First-principles data

InGaZnO₄ with an amorphous structure, O atom (bonded to 2 Ga and 1 Zn; 3.86 Å from the defect) at interstitial H (charge -1; as a hydroxyl; nearest metals Zn at 2.2 Å, Ga at 2.2 Å, Ga at 2.6 Å, Zn at 2.8 Å and In at 3.1 Å) by DFT-r2SCAN (remark: such values missed their lab check; a learned potential made the glass; metals trap two of the electrons, and in HSE06 such forms are almost never as stable as charge +1; includes a lasting rearrangement of the glass) => nuclear quadrupole coupling constant C_Q of ¹⁷O 4.74 MHz, asymmetry ηQ of the quadrupole coupling tensor 0.44